Simulation summary

Hg3SbI3 (space group Pm) by PBEsol+D3(BJ) -> electron effective mass 0.06 m₀
Y2SeO5 (space group Aem2) by r2SCAN+rVV10 -> electron effective mass 1.77 m₀